Crystal	Space group	Method	Shear modulus [GPa]	Young's modulus [GPa]	experiment
copper tungsten oxide (Cu2WO4)	P-1	r2SCAN+U+rVV10	28	74	-
Na2BiSbO6	P21/c	r2SCAN	85	206	-
Tl3In2AlSe6	I4/mcm	r2SCAN+rVV10	17	43	-
Sc5Ti4N7	C2/m	r2SCAN	140	338	-
calcium beryllium zinc phosphide (Ca2BeZn3P4)	P-3m1	r2SCAN	53	129	-
indium aluminum oxide (InAlO3)	R3c	r2SCAN	108	273	-
ordered Ge0.25Si0.75	R-3m	r2SCAN	66	159	-
potassium scandium zirconium oxide (KSc9Zr4O2)	P-6m2	r2SCAN	44	109	-
Mg17Zn12	I-43m	r2SCAN	16	45	-
nickel platinum phosphide (Ni3Pt5P3)	I41md	r2SCAN	59	163	-
ZnAl6GeP8	Cm	r2SCAN	50	127	-
cadmium sulfide (CdS)	P63/mmc	r2SCAN+rVV10	20	55	CdS (P63mc): Young's modulus 45 GPa; CdS (hexagonal, P63mc): shear modulus 15 GPa (293 K, polycrystal average from single-crystal data)
cesium lead oxide (CsPb3O6)	Cmcm	r2SCAN	17	44	-
CaPt8Cu18Ag4Zn	P4/mmm	r2SCAN	53	142	-
titanium molybdenum nitride (Ti12Mo4N15)	Fmm2	r2SCAN	184	460	-
Na3GaSiO5	Pna21	r2SCAN	35	90	-